Simulation summary

formula & case & functional & remark & result \\
\hline
tetragonal (P42/nmc) HfO2 with Ba on 3.12% of the cation sites and compensating vacancies on 1.56% of the O sites & clamped to the polar phase's (001) plane at 0% biaxial strain, in its own lowest orientation, one quasi-random Hf31BaO63 cell & r2SCAN+rVV10 & the tetragonal cell is distorted, and is tetragonal only on average & mean Z* of Ba 2.81 e; mean Z* of Hf 5.21 e; mean Z* of O -2.61 e \\
Ba-doped polar orthorhombic Hf$_{0.5}$Zr$_{0.5}$O$_2$ (Pca2₁) with Ba on 3.12% of cation sites and charge-compensating vacancies on 1.56% of O sites & (111) film at -1% biaxial strain, one quasi-random Zr16Hf15BaO63 cell & r2SCAN+rVV10 & - & mean Z* of Ba 2.87 e; mean Z* of Hf 5.24 e; mean Z* of Zr 5.31 e; mean Z* of O -2.64 e \\